{"formula": "wurtzite AlN", "sg": "P63mc", "case": "O–C complex (O_N–C_N), charge +1, spin 1/2, about C1 symmetry, nucleus: Al with 3 N at 1.88 to 1.90 Å and 1 C at 1.95 Å, 1.95 Å from the atom with the most spin", "xc": "PBEsol on HSE06 geometries", "remark": "the isotropic part lacks core polarization", "isotropic ²⁷Al hyperfine coupling a [MHz]": -19.5, "axial ²⁷Al hyperfine coupling b (A∥ = a + 2b) [MHz]": 1.27}
{"formula": "corundum (Al2O3)", "case": "substitutional Pb on the Al site (Pb_Al), charge 0, spin 1/2, about C3 symmetry, nucleus: Al with 6 O at 1.83 to 2.01 Å, 3.37 Å from the atom with the most spin, mean of 3 alike", "xc": "PBEsol on HSE06 geometries", "remark": "the isotropic part lacks core polarization", "isotropic ²⁷Al hyperfine coupling a [MHz]": -2.88, "axial ²⁷Al hyperfine coupling b (A∥ = a + 2b) [MHz]": 0.43}
{"formula": "HfZrO4", "sg": "Pc", "case": "Al on Zr's site next to interstitial H, polar orthorhombic phase, Hf and Zr in alternate (001) planes, charge +1, spin 1/2, about C1 symmetry, nucleus: Al with 5 O at 1.85 to 1.97 Å and 1 H at 2.13 Å, part of the defect, 2.52 Å from the atom with the most spin", "xc": "r2SCAN on HSE06 geometries", "remark": "a lower, rearranged state exists; the isotropic part lacks core polarization", "isotropic ²⁷Al hyperfine coupling a [MHz]": -6.72, "axial ²⁷Al hyperfine coupling b (A∥ = a + 2b) [MHz]": 0.63}